{"compound": "a free-standing (100) film of 8 cation layers cut from rock salt (Fm-3m) MgO", "system": "2×2 cell, with 1 NH3 taken up on each face per 35 Å² cell", "method": "r²SCAN+rVV10", "remark": "not checked against measurements; sensitive to the arrangement of H; the k-mesh can miss a band edge", "electron affinity (from the bulk band edge, mean of both faces) [eV]": -1.79}
{"compound": "a free-standing (110) film of 6 cation layers cut from tetragonal (P42/nmc) HfO2", "system": "indexed on a 3.6 × 3.6 × 5.2 Å cell, with 2 H2O taken up on each face per 26 Å² cell", "method": "r²SCAN+rVV10", "remark": "not checked against measurements; it may have no barrier to the lower form; sensitive to the arrangement of H; only metastable; the k-mesh can miss a band edge", "electron affinity (from the bulk band edge, mean of both faces) [eV]": 0.78}
{"compound": "free-standing (100) slab of antipolar orthorhombic (Pbca) ZrO2 with 6 cation layers", "system": "indexed on a 10.1 × 5.3 × 5.1 Å cell, with 1 HCl taken up on each face per 27 Å² cell", "method": "one-shot HSE06 on r²SCAN+rVV10 orbitals and geometries", "remark": "not checked against measurements; sensitive to the arrangement of H; the k-mesh can miss a band edge", "electron affinity (from the bulk band edge, mean of both faces) [eV]": 3.58}
{"compound": "freestanding (111)-oriented Hf0.5Zr0.5O2 thin film 5 cation layers thick, cut from the ferroelectric orthorhombic Pca2_1 phase", "system": "polar axis c, Hf and Zr in alternate planes, with 2 × (F⁻ added on the positive face and O replaced by F on the negative face) per 45 Å² cell", "method": "r²SCAN+rVV10", "remark": "not checked against measurements; it may have no barrier to the lower form; only metastable; the k-mesh can miss a band edge", "electron affinity (from the bulk band edge, polarization's positive face) [eV]": 2.17, "electron affinity (from the bulk band edge, polarization's negative face) [eV]": 2.04}
{"compound": "free-standing (100) film of 6 cation layers cut from body-centred tetragonal (P42/mnm) GaN", "system": "indexed on a 5.5 × 5.5 × 3.2 Å cell, bare", "method": "one-shot HSE06 on r²SCAN+rVV10 orbitals and geometries", "remark": "not checked against measurements; the k-mesh can miss a band edge", "electron affinity (from the bulk band edge, mean of both faces) [eV]": 3.33}
{"compound": "free-standing SnO2(110) thin film (rutile, P42/mnm, 4 cation layers)", "system": "bare", "method": "r²SCAN+rVV10", "remark": "not checked against measurements; the k-mesh can miss a band edge", "electron affinity (from the bulk band edge, mean of both faces) [eV]": 6.54}
{"compound": "a free-standing (100) film of 6 cation layers cut from rutile (P42/mnm) TiO2", "system": "at -2% biaxial strain, bare", "method": "one-shot HSE06 on r²SCAN+rVV10 orbitals and geometries", "remark": "not checked against measurements; one-shot gaps come out too wide in this compound; the k-mesh can miss a band edge", "electron affinity (from the bulk band edge, mean of both faces) [eV]": 4.67}
{"compound": "(001)-oriented freestanding β-Ga2O3 (C2/m) film 6 cation layers thick", "system": "indexed on a 12.2 × 3.0 × 5.8 Å cell, 2×1 cell, with 1 × (3 O replaced by 2 N) on each face per 37 Å² cell", "method": "one-shot HSE06 on r²SCAN+rVV10 orbitals and geometries", "remark": "not checked against measurements; the k-mesh can miss a band edge", "electron affinity (from the bulk band edge, mean of both faces) [eV]": 5.05}
{"compound": "free-standing θ-Al2O3(100) slab (C2/m) with 6 cation layers", "system": "indexed on a 11.8 × 2.9 × 5.6 Å cell, 2×1 cell, with 1 × (O added as a peroxide) on each face per 33 Å² cell", "method": "one-shot HSE06 on r²SCAN+rVV10 orbitals and geometries", "remark": "not checked against measurements; the k-mesh can miss a band edge", "electron affinity (from the bulk band edge, mean of both faces) [eV]": 1.65}
{"compound": "substrate-free film of 4 cation layers cut parallel to (10-10) from a wurtzite-type ZnO crystal (P63mc)", "system": "bare", "method": "one-shot HSE06 on r²SCAN+rVV10 orbitals and geometries", "remark": "not checked against measurements; the k-mesh can miss a band edge", "electron affinity (from the bulk band edge, mean of both faces) [eV]": 4.79}